Computed values

Within B3LYP, Ba<sub>3</sub>GeS<sub>4</sub> (P4/mmm) is found to have a strong-absorption edge at α = 10 × 10⁴ cm⁻¹ of 2.645 eV, a power reflection coefficient at 589 nm of 22.03 %, a refractive index at a wavelength of 589 nm of 2.769, an extinction coefficient κ (λ = 589 nm) of 0.000, a refractive index at a wavelength of 193 nm of 1.885 and an extinction coefficient κ (λ = 193 nm) of 0.769.

Within EAM (force field), TiNi<sub>2</sub>Al<sub>5</sub> (P2/m) (remark: without LO-TO splitting) is found to have a maximum zone-center phonon frequency (no LO-TO splitting) of 343 cm^-1.